Simulation summary

rev-vdW-DF2 predicts that NbPd4 (I4/m, No. 87) has a density of states within about 0.4 eV of the Fermi energy of 0.793 states/eV per atom.

PBEsol predicts that a (001)-oriented surface of V3Cr2 (I4/mmm, No. 139) (14.5 Å film) has a surface energy γ of 2.93 J m-2.

rMS-RPBEl predicts that a (100)-oriented surface of V2WCr3 (Cmmm, No. 65) (6.2 Å film) has a WF of 4.70 eV.

PBEsol predicts that Br substituting for Se (site 1 of 6) in Cd2Zn2Se3Te (Cm) (1 in 12) (remark: doubtful: it relaxed to a cell whose proportions differ from the given one's by over 8%) has a substitution energy of 0.81 eV.

TM gives In2Al3P2As3 (C2, No. 5) (remark: doubtful: it includes the strain energy of another functional's geometry) an enthalpy of formation of -0.34 eV/atom.

HSE03 predicts that Ca2Mg10AlGa3 (C2, No. 5) has a calculated band-gap energy of 0.00 eV.

r2SCAN predicts that the point defect Bi_{As} (site 2 of 3) in InGa6As7 (R3, No. 146) (1 in 14) has a lattice parameter along the a axis of 10.82 angstrom, a cell length c of 10.01 angstrom, an average distance from the dopant site to its 4 nearest neighbors of 2.693 angstrom and a per-atom volume change ΔV/V0 of 2.655 %.

HSE12s predicts that the neutral point defect V_{Hf} in HfTi4C5 (I4/m, No. 87) (40-atom cell) has a density of states within about 0.4 eV of the Fermi energy of 0.159 states/eV per atom.